Computed values

dinickel boride (space group I4/mcm), at p = 6 GPa; MS-PBEl; computed band-gap energy 0.00 eV [experiment: Ni2B (I4/mcm) at ambient pressure: band gap 0 eV (metallic, no gap)]